Computed values

Compound  Case  Functional  Remark  Optical effective mass of the holes [m_e]  Unscreened plasma energy [eV]
cubic BN (F-43m) with a 3.12% Be fraction on the B sublattice (2.7×10²¹ cm⁻³)  regularly spaced neutral dopants, constrained to the pristine r2SCAN cell, no SO coupling  LAK on r2SCAN geometries  the same calculation in HSE06 missed its lab check  0.756  2.20
2H-MoS2 (P63/mmc) with Ta on 3.12% of the Mo sites (5.8×10²⁰ cm⁻³)  bulk layered crystal, periodic array of neutral dopants, at the undoped r2SCAN+rVV10 lattice, no spin-orbit coupling  HSE06 on r2SCAN+rVV10 geometries  this method missed its lab check  0.773  1.01